According to rev-vdW-DF2//r2SCAN+rVV10, the reaction HF(g) → F(surface) + 1/2 H2(g) on TiN(111), with a full layer of O in the places of the next N, after adsorbing 6.5 F per nm² (surface area of 0.93 nm² per cell) (remark: not checked against measurements; a rebuilt layer, which a real surface needn't reach) has an integral reaction energy at this coverage, averaged from zero coverage of -0.81 eV. At the ωB97M-V//ωB97X-D3(BJ) level, the gas-phase dissociation CF2BrI⁻ → CF2I⁻ + Br (remark: not checked against measurements) shows a 0 K dissociation energy of 1.61 eV.